Relaxed structures from a DFT study of interstitial H near the interface of SiO2 on Si(111)

They can include metastable forms and reference structures, such as a clean host or a free molecule. Learned potentials proposed many of the starting structures, and made any amorphous part.

A periodic cell (H7O85Si182, charge -1), relaxed in r2SCAN:
274
Lattice="11.5491 0 0 0 13.3358 0 -0.2515 0.7446 30.4363" pbc="T T T"
Si 7.576 0.194 0.609
Si 9.537 3.619 0.555
Si 11.447 0.283 0.683
Si 1.954 3.454 0.728
Si 0.031 6.911 0.704
Si 3.757 6.915 0.685
Si 1.859 10.271 0.715
Si 9.592 10.267 0.665
Si 3.784 0.394 0.76
Si 5.674 3.601 0.799
Si 7.612 6.845 0.835
Si 5.597 10.337 0.768
Si 7.597 9.162 1.342
Si 7.639 2.453 1.373
Si 11.459 2.507 1.43
Si 1.857 12.52 1.421
Si 9.529 12.485 1.44
Si 1.894 5.722 1.459
Si 9.614 5.808 1.464
Si 3.743 9.125 1.523
Si 11.494 9.14 1.482
Si 5.666 12.536 1.54
Si 5.654 5.815 1.568
Si 3.82 2.503 1.736
Si 7.625 9.158 3.743
Si 7.648 2.472 3.767
Si 11.478 2.496 3.806
Si 1.877 5.779 3.828
Si 9.594 5.808 3.821
Si 11.482 9.145 3.831
Si 1.858 12.5 3.796
Si 9.547 12.489 3.801
Si 5.687 5.822 3.898
Si 3.772 9.139 3.864
Si 5.694 12.512 3.88
Si 3.798 2.492 4.027
Si 1.832 1.365 4.647
Si 9.558 1.373 4.596
Si 7.647 4.699 4.581
Si 11.496 4.698 4.634
Si 1.849 8.013 4.613
Si 9.541 8.043 4.589
Si 5.718 8.058 4.624
Si 3.764 11.379 4.626
Si 7.629 11.366 4.593
Si 11.479 11.381 4.587
Si 5.749 1.38 4.678
Si 3.78 4.723 4.715
Si 7.653 4.71 6.945
Si 11.483 11.379 6.949
Si 1.847 1.364 7.005
Si 5.742 1.373 7.017
Si 9.565 1.373 6.959
Si -0.05 4.706 6.984
Si 3.791 4.718 7.043
Si 1.863 8.028 6.964
Si 9.558 8.043 6.961
Si 5.726 8.055 6.981
Si 3.78 11.379 6.986
Si 7.645 11.366 6.957
Si 9.565 3.597 7.744
Si 1.846 10.254 7.741
Si 7.656 0.245 7.766
Si 3.793 0.268 7.778
Si 11.468 0.252 7.777
Si 1.861 3.592 7.785
Si 5.739 3.605 7.764
Si -0.062 6.933 7.757
Si 3.794 6.947 7.775
Si 7.64 6.929 7.766
Si 5.716 10.276 7.765
Si 9.568 10.265 7.759
Si 7.655 0.247 10.117
Si -0.077 0.253 10.135
Si 3.802 0.272 10.144
Si 1.872 3.598 10.133
Si 5.754 3.605 10.107
Si 9.573 3.604 10.094
Si -0.041 6.937 10.115
Si 3.803 6.938 10.122
Si 7.647 6.936 10.134
Si 1.849 10.25 10.095
Si 5.726 10.275 10.123
Si 9.579 10.272 10.126
Si -0.07 2.488 10.888
Si 3.823 2.521 10.891
Si 7.668 2.469 10.887
Si 1.883 5.821 10.916
Si 5.715 5.814 10.915
Si 9.587 5.828 10.886
Si -0.065 9.145 10.942
Si 3.784 9.165 10.874
Si 7.656 9.169 10.913
Si 1.861 12.468 10.872
Si 5.73 12.49 10.932
Si 9.551 12.483 10.96
Si -0.058 2.492 13.232
Si 7.69 2.466 13.236
Si 3.845 2.552 13.239
Si 9.614 5.833 13.233
Si 3.784 9.166 13.213
Si 1.863 12.456 13.214
Si 1.903 5.822 13.279
Si 5.716 5.806 13.275
Si -0.068 9.136 13.319
Si 7.669 9.177 13.274
Si 5.738 12.492 13.298
Si 9.534 12.492 13.333
Si 1.912 1.379 13.839
Si 7.693 4.7 13.936
Si 5.719 8.059 13.937
Si 5.742 1.408 14.026
Si -0.025 4.704 14.04
Si 3.793 11.372 14.021
Si 9.597 1.391 14.125
Si 1.896 8.041 14.063
Si 9.54 8.016 14.125
Si -0.081 11.38 14.051
Si 3.795 4.74 14.192
Si 7.622 11.362 14.193
Si 1.956 1.361 16.122
Si 7.73 4.672 16.249
Si 5.718 8.075 16.247
Si 5.744 1.424 16.37
Si 0.017 4.716 16.394
Si 1.916 8.043 16.42
Si -0.122 11.376 16.4
Si 3.772 11.361 16.367
Si 9.628 1.414 16.522
Si 9.51 7.958 16.517
Si 3.804 4.761 16.642
Si 7.599 11.342 16.615
Si 3.82 13.601 17.034
Si 5.829 3.658 17.149
Si 7.468 6.817 17.128
Si 1.807 10.283 17.103
Si 0.098 13.63 17.06
Si 1.86 3.455 17.171
Si -0.014 6.936 17.176
Si 7.631 13.65 17.189
Si 9.646 3.684 17.252
Si 3.902 7.088 17.338
Si 5.597 10.188 17.269
Si 9.561 10.179 17.286
H 3.755 13.648 18.514
O 0.579 13.779 18.638
O 1.612 2.96 18.745
O 6.884 6.502 18.653
O 1.69 10.31 18.731
O 7.428 0.532 18.808
O 6.159 3.898 18.752
O 9.76 3.902 18.891
O 4.211 7.495 18.918
O 5.258 9.918 18.863
O 9.724 9.974 18.907
Si 0.24 6.802 19.503
Si 1.218 1.612 19.566
Si 6.559 5.223 19.62
H 1.306 5.819 19.813
Si 4.647 8.779 19.893
O 8.06 11.627 19.942
O 10.359 6.227 20.086
O 0.691 8.257 20.106
Si 8.05 13.219 20.147
Si 9.53 4.827 20.22
Si 1.685 9.552 20.157
Si 8.939 10.292 20.313
O 9.542 13.795 20.345
O 2.496 1.02 20.351
O 7.942 4.986 20.4
O 3.213 9.214 20.527
O 5.316 5.405 20.645
O 0.104 1.936 20.68
O 8.065 9.06 20.808
O 5.677 8.588 21.102
O 1.147 10.617 21.233
Si 10.662 0.881 21.416
O 10.065 10.713 21.395
O 7.221 13.713 21.412
O 4.743 1.181 21.554
O 9.985 4.118 21.576
Si 3.167 1.37 21.773
O -0.092 12.891 21.865
Si -0.111 11.275 21.982
Si 6.878 9.331 22.093
O 2.795 2.893 22.197
H 7.437 10.735 22.164
Si 5.256 5.481 22.266
Si 5.992 0.607 22.4
O 1.465 6.798 22.539
O 6.699 6.052 22.649
O 10.102 1.738 22.679
O 4.01 6.394 22.784
Si 10.449 3.32 22.88
H 0.665 7.202 22.882
O 5.225 4.004 22.95
O 2.632 13.75 22.979
O 0.461 3.574 23.067
O 5.572 12.567 23.079
O 5.686 9.907 23.237
O 7.578 8.336 23.273
O 6.423 1.708 23.499
Si 1.982 3.416 23.505
O 0.009 10.871 23.531
Si 2.604 6.34 23.599
Si 7.193 6.924 23.901
Si 5.836 11.28 24.02
Si 5.968 3.133 24.087
O 2.497 4.807 24.082
O 9.78 3.877 24.229
Si 2.113 0.748 24.487
O 8.472 6.181 24.608
O 0.587 13.6 24.633
O 2.139 2.342 24.698
O 7.258 3.853 24.72
O 7.194 11.604 24.91
H 9.682 13.167 24.928
O 5.924 6.772 24.955
O 2.362 7.168 24.987
Si 0.627 10.618 24.983
Si 8.63 4.629 25.053
O 2.182 10.988 25.134
O 4.692 11.301 25.151
O 4.927 2.893 25.308
O 0.548 9.041 25.276
Si 10.961 13.084 25.624
O 3.068 13.393 25.589
Si 3.364 11.82 25.83
O -0.188 11.554 26.023
Si 1.451 7.959 26.061
Si 5.769 6.376 26.512
Si 7.426 11.965 26.463
O 8.984 4.559 26.638
O 7.453 13.56 26.782
Si 5.08 3.335 26.853
O 5.77 4.8 26.879
O 0.328 7.144 26.933
O 8.839 11.314 26.935
O 10.929 13.992 26.953
O 4.398 6.921 27.147
O 7.063 7.074 27.142
O 2.431 8.615 27.179
O 6.278 11.358 27.404
O 3.593 11.583 27.424
O 5.978 2.256 27.645
O 3.654 3.369 27.597
O 10.945 3.179 27.815
O 10.595 9.386 27.761
Si 7.274 1.35 27.928
O 1.578 1.794 27.896
O 8.555 2.308 27.924
Si 9.406 3.669 27.915
Si -0.022 1.679 28.029
Si 10.9 7.805 28.05
Si 3.747 8.123 27.982
O 9.472 7.049 28.109
O 4.813 9.319 28.08
Si 9.28 10.289 28.093
Si 4.915 10.928 28.104
Si 7.973 7.628 28.306
O 8.06 9.242 28.329
Si 2.705 2.649 28.673
O 9.208 4.435 29.337
O 7.17 14.041 29.415
O 11.126 1.087 29.48
O 3.395 7.627 29.478
O 0.026 7.654 29.51
O 9.501 11.12 29.461
O 3.533 1.586 29.597
O 1.99 3.812 29.574
O 5.008 11.405 29.633
O 7.267 7.184 29.677
H 1.624 10.962 29.66
H 5.258 4.37 29.754

A periodic cell (H7O85Si182, charge +1), relaxed in HSE06:
274
Lattice="11.5491 0 0 0 13.3358 0 -0.2515 0.7446 30.4363" pbc="T T T"
Si 9.52 3.609 0.576
Si 7.583 0.191 0.654
Si 11.428 0.279 0.693
Si 1.945 3.447 0.743
Si 0.012 6.879 0.684
Si 3.717 6.932 0.667
Si 9.574 10.249 0.661
Si 1.837 10.275 0.719
Si 5.587 10.306 0.678
Si 3.761 0.383 0.779
Si 5.662 3.588 0.823
Si 7.603 6.84 0.842
Si 7.578 9.156 1.342
Si 7.628 2.449 1.409
Si 11.446 2.501 1.441
Si 1.833 12.515 1.44
Si 1.879 5.715 1.459
Si 5.627 5.818 1.541
Si 9.598 5.797 1.479
Si 3.731 9.136 1.504
Si 11.48 9.118 1.462
Si 5.649 12.501 1.492
Si 9.526 12.464 1.461
Si 3.808 2.491 1.753
Si 7.61 9.152 3.744
Si 7.636 2.464 3.791
Si 11.464 2.488 3.816
Si 1.865 5.773 3.827
Si 9.581 5.798 3.832
Si 11.47 9.13 3.818
Si 1.84 12.494 3.81
Si 5.679 12.487 3.846
Si 9.538 12.475 3.817
Si 5.668 5.821 3.881
Si 3.764 9.141 3.851
Si 3.784 2.481 4.041
Si 9.548 1.361 4.606
Si 7.627 4.697 4.578
Si 11.485 4.692 4.637
Si 1.841 8.009 4.6
Si 9.529 8.037 4.585
Si 5.704 8.053 4.617
Si 3.752 11.373 4.623
Si 7.611 11.357 4.592
Si 11.467 11.364 4.592
Si 1.817 1.359 4.657
Si 5.734 1.355 4.668
Si 3.769 4.718 4.711
Si 7.637 4.707 6.942
Si 1.834 1.359 7.012
Si 5.727 1.357 7.011
Si 9.553 1.364 6.968
Si 3.781 4.714 7.04
Si 11.489 4.701 6.986
Si 1.855 8.026 6.955
Si 9.547 8.04 6.959
Si 5.712 8.052 6.976
Si 3.769 11.376 6.984
Si 7.628 11.361 6.958
Si 11.471 11.37 6.952
Si 9.552 3.592 7.736
Si 11.48 6.931 7.75
Si 1.837 10.25 7.736
Si 7.642 0.237 7.77
Si 11.458 0.243 7.781
Si 3.779 0.261 7.783
Si 1.851 3.588 7.784
Si 5.726 3.593 7.752
Si 3.784 6.943 7.768
Si 7.626 6.926 7.757
Si 5.7 10.27 7.768
Si 9.553 10.261 7.756
Si 1.865 3.594 10.132
Si 5.742 3.596 10.097
Si 9.56 3.598 10.086
Si -0.045 6.936 10.111
Si 3.795 6.936 10.116
Si 7.632 6.933 10.124
Si 1.839 10.252 10.089
Si 5.709 10.275 10.13
Si 9.565 10.275 10.123
Si 7.64 13.577 10.123
Si 11.464 13.581 10.14
Si 3.787 0.268 10.15
Si -0.079 2.486 10.878
Si 3.814 2.517 10.892
Si 7.656 2.466 10.88
Si 1.881 5.818 10.909
Si 5.704 5.804 10.905
Si 9.576 5.827 10.86
Si -0.075 9.148 10.925
Si 3.764 9.16 10.874
Si 7.645 9.164 10.901
Si 1.85 12.462 10.887
Si 5.713 12.489 10.942
Si 9.541 12.484 10.964
Si -0.066 2.473 13.225
Si 3.84 2.548 13.241
Si 7.679 2.465 13.227
Si 9.598 5.83 13.206
Si 3.773 9.174 13.218
Si 1.851 12.45 13.235
Si 1.918 5.814 13.277
Si 5.709 5.798 13.265
Si -0.079 9.155 13.301
Si 7.641 9.187 13.262
Si 5.715 12.498 13.312
Si 9.527 12.502 13.339
Si 1.91 1.377 13.85
Si 7.688 4.697 13.926
Si 5.7 8.05 13.922
Si 5.737 1.417 14.042
Si -0.031 4.709 13.977
Si 1.866 8.036 14.038
Si 9.583 1.405 14.133
Si 9.538 8.019 14.07
Si -0.098 11.383 14.08
Si 3.778 11.368 14.059
Si 3.806 4.727 14.213
Si 7.611 11.371 14.175
Si 1.958 1.35 16.134
Si 7.74 4.676 16.238
Si 5.689 8.081 16.229
Si 5.746 1.434 16.39
Si 0.027 4.648 16.351
Si 1.942 8.078 16.431
Si 3.759 11.357 16.416
Si 11.4 11.386 16.439
Si 9.62 1.447 16.533
Si 9.437 7.994 16.489
Si 7.582 11.356 16.581
Si 3.842 4.741 16.677
Si -0.053 6.93 16.705
Si 7.426 6.807 17.101
Si 3.826 13.604 17.058
Si 0.078 13.652 17.068
Si 1.891 3.447 17.181
Si 5.89 3.658 17.216
Si 1.773 10.302 17.165
Si 7.634 13.657 17.187
Si 9.645 3.727 17.292
Si 3.899 7.058 17.342
Si 5.612 10.182 17.266
Si 9.514 10.197 17.307
H 3.762 13.654 18.535
O 0.528 0.477 18.647
O 6.872 6.554 18.643
O 1.538 3.001 18.741
O 7.437 0.506 18.807
O 6.359 3.92 18.789
O 1.615 10.237 18.787
O 9.839 4.054 18.903
O 4.155 7.509 18.924
O 5.383 9.857 18.88
O 9.524 9.911 18.933
Si 1.18 1.642 19.563
Si 6.683 5.273 19.648
H 1.62 5.857 19.852
Si 4.655 8.769 19.861
O 8.02 11.664 20.101
Si 8.035 13.27 20.18
O 2.506 1.066 20.269
Si 9.684 4.88 20.306
O 0.868 8.217 20.322
Si 1.747 9.585 20.253
O 8.111 5.244 20.401
O 10.746 6.134 20.382
Si 8.953 10.379 20.376
O 9.534 13.808 20.37
O 3.308 9.33 20.547
O 5.4 5.387 20.634
O 0.097 1.943 20.713
Si 0.729 6.643 20.722
O 5.643 8.471 21.12
O 8.075 9.257 21.122
O 1.24 10.672 21.314
O 10.174 10.729 21.336
Si 10.652 0.892 21.446
O 7.178 13.774 21.409
O 4.74 1.347 21.515
O 9.961 4.006 21.604
Si 3.149 1.429 21.699
O -0.077 12.917 21.873
Si -0.052 11.315 22.02
O 2.693 2.927 22.118
Si 6.776 9.153 22.086
Si 5.163 5.525 22.238
O 1.214 6.468 22.27
Si 5.998 0.853 22.386
O 3.841 6.42 22.605
O 6.311 10.604 22.619
O 10.043 1.686 22.721
O 6.586 6.124 22.678
H 10.025 8.095 22.654
O 2.636 13.755 22.857
Si 10.392 3.261 22.952
O 5.085 4.121 23.033
O 0.4 3.409 23.221
H 10.458 7.977 23.247
O 5.553 12.957 23.293
O 6.542 2.006 23.352
Si 2.399 6.275 23.379
Si 1.962 3.358 23.506
O 7.142 8.391 23.481
O -0.034 10.92 23.565
Si 6.014 11.549 23.893
O 2.407 4.8 24.005
Si 7.017 6.874 24.026
Si 5.943 3.28 24.114
O 9.691 3.922 24.226
Si 2.248 0.695 24.415
O 2.333 2.288 24.649
O 8.406 6.276 24.628
O 2.112 7.201 24.681
O 0.721 13.619 24.668
O 7.19 4.042 24.758
O 4.781 11.034 24.79
O 7.304 11.739 24.862
H 9.825 13.119 24.889
Si 0.666 10.622 24.979
O 2.255 10.871 24.952
Si 8.607 4.719 25.089
O 5.779 6.608 25.055
O 4.978 2.873 25.338
O 0.462 9.075 25.304
O 3.276 13.232 25.362
Si 3.511 11.645 25.582
Si 11.079 13.098 25.637
Si 1.368 7.911 25.94
O -0.014 11.596 26.07
Si 7.515 11.945 26.456
O 9.005 4.625 26.649
Si 5.718 6.242 26.638
O 10.932 0.682 26.941
Si 5.079 3.242 26.91
O 0.291 7.106 26.874
O 8.914 11.262 26.893
O 7.508 13.506 26.857
O 5.816 4.68 27.02
O 2.462 8.475 26.997
O 7.002 7.032 27.165
O 3.731 11.428 27.171
O 4.332 6.723 27.271
O 6.334 11.219 27.251
O 3.636 3.32 27.603
O 5.905 2.098 27.675
O 8.475 2.375 27.845
O 10.905 3.178 27.828
O 10.616 9.349 27.792
O 1.549 1.804 27.91
Si 9.379 3.695 27.92
Si 3.699 8.036 27.939
O 4.826 9.185 27.943
Si 7.282 1.324 27.961
Si -0.046 1.688 28.047
Si 10.889 7.756 28.026
Si 4.983 10.786 27.977
O 9.447 7.029 28.051
Si 9.298 10.248 28.088
Si 7.959 7.609 28.289
O 8.059 9.218 28.267
Si 2.68 2.639 28.697
O 9.177 4.419 29.357
O 7.259 0.723 29.456
O 11.096 1.088 29.489
O -0.007 7.561 29.488
O 3.288 7.717 29.463
O 9.463 11.088 29.455
O 5.05 11.27 29.505
O 3.486 1.569 29.619
O 1.984 3.815 29.588
O 7.291 7.194 29.681
H 1.607 10.991 29.664
H 5.26 4.326 29.779

A periodic cell (H7O85Si182, net moment 1 μB), relaxed in HSE06:
274
Lattice="11.5491 0 0 0 13.3358 0 -0.2515 0.7446 30.4363" pbc="T T T"
Si 9.516 3.606 0.577
Si 7.576 0.189 0.654
Si 11.423 0.276 0.693
Si 1.94 3.444 0.747
Si 0.009 6.877 0.687
Si 3.715 6.928 0.671
Si 9.57 10.247 0.661
Si 1.834 10.272 0.72
Si 5.583 10.305 0.68
Si 3.756 0.38 0.782
Si 5.658 3.585 0.825
Si 7.601 6.837 0.845
Si 7.574 9.153 1.346
Si 7.624 2.446 1.411
Si 11.441 2.498 1.445
Si 1.828 12.512 1.442
Si 1.876 5.712 1.464
Si 5.625 5.815 1.545
Si 9.595 5.794 1.482
Si 3.728 9.133 1.508
Si 11.476 9.115 1.464
Si 5.644 12.499 1.497
Si 9.52 12.462 1.461
Si 3.803 2.489 1.756
Si 7.607 9.149 3.748
Si 7.632 2.461 3.794
Si 11.46 2.486 3.821
Si 1.861 5.77 3.832
Si 9.578 5.795 3.836
Si 11.466 9.127 3.82
Si 1.835 12.491 3.812
Si 9.534 12.473 3.818
Si 5.664 5.818 3.885
Si 3.761 9.138 3.854
Si 5.675 12.484 3.852
Si 3.78 2.478 4.044
Si 9.544 1.358 4.611
Si 7.623 4.694 4.584
Si 11.482 4.689 4.643
Si 1.838 8.006 4.605
Si 5.7 8.05 4.623
Si 9.525 8.034 4.59
Si 3.747 11.371 4.626
Si 7.609 11.355 4.596
Si 11.463 11.36 4.593
Si 1.813 1.356 4.662
Si 5.73 1.352 4.674
Si 3.765 4.715 4.716
Si 7.633 4.704 6.947
Si 1.83 1.356 7.017
Si 5.724 1.354 7.017
Si 9.549 1.362 6.973
Si 3.777 4.712 7.044
Si 11.485 4.699 6.993
Si 1.851 8.023 6.96
Si 5.709 8.049 6.981
Si 9.543 8.036 6.964
Si 3.764 11.373 6.987
Si 7.626 11.358 6.96
Si 11.467 11.365 6.953
Si 9.548 3.59 7.744
Si 1.832 10.247 7.742
Si 7.639 0.234 7.777
Si 11.454 0.237 7.783
Si 3.774 0.258 7.788
Si 1.848 3.586 7.791
Si 5.722 3.591 7.759
Si 3.78 6.94 7.776
Si 7.623 6.922 7.764
Si 11.476 6.929 7.759
Si 5.697 10.27 7.766
Si 9.551 10.258 7.762
Si 1.86 3.594 10.139
Si 5.738 3.594 10.104
Si 9.558 3.599 10.095
Si -0.049 6.934 10.12
Si 3.79 6.934 10.123
Si 7.631 6.93 10.131
Si 1.833 10.246 10.096
Si 5.706 10.274 10.123
Si 9.563 10.268 10.13
Si 7.638 13.574 10.13
Si 11.46 13.576 10.14
Si 3.782 0.265 10.155
Si -0.082 2.477 10.88
Si 3.809 2.514 10.898
Si 7.653 2.464 10.886
Si 1.876 5.816 10.924
Si 5.702 5.803 10.912
Si 9.574 5.825 10.878
Si -0.079 9.143 10.944
Si 3.767 9.162 10.872
Si 7.636 9.164 10.9
Si 1.845 12.457 10.892
Si 5.708 12.485 10.944
Si 9.539 12.478 10.969
Si -0.068 2.48 13.221
Si 3.834 2.547 13.248
Si 7.677 2.466 13.235
Si 9.605 5.833 13.224
Si 3.763 9.166 13.211
Si 1.846 12.445 13.241
Si 1.903 5.817 13.291
Si 5.706 5.796 13.273
Si -0.084 9.137 13.322
Si 7.646 9.173 13.256
Si 5.71 12.493 13.315
Si 9.525 12.496 13.345
Si 1.901 1.374 13.849
Si 7.69 4.7 13.932
Si 5.696 8.053 13.916
Si 5.734 1.413 14.041
Si -0.034 4.695 14.011
Si 9.585 1.402 14.13
Si 1.877 8.038 14.064
Si 9.521 8.02 14.104
Si -0.101 11.372 14.085
Si 3.773 11.358 14.057
Si 3.797 4.729 14.212
Si 7.606 11.36 14.165
Si 1.951 1.355 16.134
Si 7.745 4.684 16.246
Si 5.688 8.068 16.223
Si 5.745 1.435 16.391
Si 0.024 4.701 16.358
Si 1.896 8.045 16.427
Si 3.746 11.348 16.416
Si 11.399 11.372 16.447
Si 9.62 1.45 16.53
Si 9.483 7.965 16.494
Si 7.58 11.347 16.571
Si 3.827 4.743 16.675
Si -0.046 6.918 17.047
Si 3.821 13.6 17.044
Si 7.45 6.831 17.098
Si 0.074 13.643 17.061
Si 1.858 3.459 17.17
Si 5.883 3.668 17.2
Si 1.77 10.265 17.159
Si 7.637 13.649 17.172
Si 9.666 3.733 17.286
Si 3.874 7.074 17.321
Si 5.606 10.174 17.251
Si 9.503 10.171 17.294
H 3.759 13.65 18.522
O 0.518 0.477 18.646
O 6.876 6.563 18.64
O 1.54 3 18.742
O 7.449 0.489 18.798
O 6.343 3.925 18.782
O 1.607 10.213 18.788
O 9.836 4.053 18.909
O 4.154 7.503 18.914
O 5.383 9.853 18.872
O 9.513 9.931 18.932
Si 1.177 1.643 19.553
Si 6.677 5.28 19.631
Si 4.654 8.76 19.845
H 1.606 5.836 19.887
O 8.011 11.667 20.145
Si 8.037 13.273 20.179
O 2.501 1.062 20.269
Si 9.667 4.866 20.313
Si 1.747 9.569 20.252
O 8.095 5.239 20.403
O 0.862 8.21 20.368
Si 8.953 10.379 20.377
O 9.536 13.805 20.381
O 10.727 6.112 20.46
O 3.312 9.319 20.546
O 5.394 5.393 20.628
O 0.104 1.938 20.719
Si 0.714 6.632 20.742
O 5.643 8.463 21.111
O 8.08 9.252 21.127
O 1.252 10.665 21.316
O 10.179 10.718 21.34
Si 10.663 0.882 21.447
O 7.177 13.809 21.397
O 4.731 1.357 21.522
O 9.907 3.959 21.603
Si 3.138 1.43 21.695
O -0.065 12.906 21.869
Si -0.043 11.304 22.012
O 2.679 2.925 22.122
Si 6.774 9.143 22.076
Si 5.16 5.521 22.227
O 1.21 6.463 22.296
Si 5.995 0.858 22.379
O 3.844 6.415 22.614
O 6.305 10.589 22.623
O 10.07 1.661 22.742
O 6.585 6.108 22.681
H 10.029 8.125 22.676
Si 10.38 3.247 22.95
O 2.633 13.755 22.858
O 5.081 4.114 23.021
O 0.385 3.447 23.213
H 10.435 7.989 23.285
O 5.557 12.949 23.275
O 6.53 1.996 23.37
Si 2.401 6.27 23.387
Si 1.946 3.364 23.504
O 7.139 8.381 23.476
O -0.028 10.917 23.563
Si 6.012 11.545 23.885
O 2.414 4.795 24.017
Si 7.015 6.865 24.021
Si 5.929 3.28 24.111
O 9.674 3.893 24.233
Si 2.236 0.695 24.411
O 2.3 2.288 24.649
O 8.403 6.264 24.627
O 2.126 7.193 24.698
O 0.714 13.604 24.668
O 7.174 4.039 24.768
O 4.779 11.044 24.792
O 7.3 11.737 24.86
H 9.816 13.108 24.895
Si 0.666 10.617 24.976
O 2.255 10.87 24.962
Si 8.597 4.707 25.088
O 5.779 6.606 25.056
O 4.956 2.882 25.335
O 0.465 9.069 25.304
O 3.268 13.239 25.363
Si 3.508 11.652 25.583
Si 11.072 13.086 25.637
Si 1.371 7.907 25.944
O -0.02 11.584 26.071
Si 7.511 11.942 26.453
O 8.996 4.618 26.649
Si 5.715 6.241 26.637
O 10.93 0.672 26.941
Si 5.068 3.243 26.907
O 0.289 7.104 26.876
O 8.91 11.259 26.892
O 7.503 13.503 26.857
O 5.806 4.68 27.026
O 2.454 8.478 27.009
O 7 7.026 27.168
O 3.732 11.438 27.173
O 4.33 6.728 27.27
O 6.333 11.215 27.252
O 3.628 3.318 27.607
O 5.899 2.096 27.664
O 8.468 2.37 27.85
O 10.898 3.17 27.823
O 10.612 9.346 27.793
O 1.544 1.799 27.913
Si 9.373 3.69 27.92
Si 3.696 8.038 27.944
O 4.82 9.189 27.947
Si 7.272 1.321 27.959
Si -0.052 1.681 28.046
Si 10.887 7.753 28.027
Si 4.981 10.79 27.979
O 9.446 7.026 28.052
Si 9.294 10.245 28.087
Si 7.958 7.605 28.291
O 8.056 9.214 28.266
Si 2.674 2.636 28.701
O 9.176 4.415 29.357
O 7.243 0.721 29.455
O 11.089 1.084 29.488
O -0.01 7.559 29.489
O 3.29 7.712 29.466
O 9.458 11.085 29.454
O 5.049 11.274 29.507
O 3.482 1.565 29.62
O 1.977 3.811 29.591
O 7.29 7.192 29.683
H 1.604 10.988 29.665
H 5.255 4.324 29.78
